niahite (NH4MnPO4·H2O) was studied in r2SCAN+U+rVV10, where its energy of formation equals -1.46 eV/atom.
Within r2SCAN+rVV10, Bi1 Cl12 Fr4 Sb1 in P4/mmm, tetragonal is found to have an energy of formation of -1.71 eV/atom.